Calculated properties

| Compound | Case | Functional | Remark | O 1s BE (vs. E_vac of the adsorbate-free surface, one-point calibration to experiment) [eV] | ΔBE(O 1s) vs. the substrate peak [eV] | Initial-state contribution to the O 1s core-level shift relative to the substrate peak [eV] | Screening component of the substrate-referenced oxygen 1s binding-energy shift [eV] |
|---|---|---|---|---|---|---|---|
| amorphous SiO2 surface at a coverage of 4.1 OH per nm² | surface O atom (bonded to Si, and to Zr of the adsorbate; 0.4 Å below the adsorbate-free surface's top heavy atom; one of 2 alike) beside the adsorbed product of the step O-H* + O-Zr(NEtMe)3* → (O)2Zr(NEtMe)2* + HNEtMe (earlier: Zr(NEtMe)4 binds at O-H and loses NEtMe as HNEtMe), coverage = 0.69/nm2 | r2SCAN ΔSCF on r2SCAN+rVV10 geometries | its lab check passed, but had no case like this; one small patch, and a learned potential made the glass; the surface is metastable, as it has a lower form; the product may have lower forms | 536.63 | -1.58 | -0.92 | -0.66 |
| hydroxylated monoclinic HfO2(-111), with 2.3 terminal OH and 2.3 bridging OH per nm² | O atom (in C2H6GaO; bonded to H and Ga, and to Hf of the surface) of the adsorbed product of the step O-GaEt2* + H2O → O-GaEt(OH)* + C2H6 (earlier: GaEt3 binds at O-H and loses Et as C2H6), coverage 0.76 per nm² | r2SCAN ΔSCF on r2SCAN+rVV10 geometries | its lab check passed, but had no case like this; the product may have lower forms | 537.18 | 1.98 | 0.79 | 1.19 |